DFT results

[r²SCAN] Na₄SiGeO₆ [Cm], periodic 2/2 multilayer (remark: doubtful: it includes the strain energy of another functional's geometry): formation energy from the elements = -2.3 eV per atom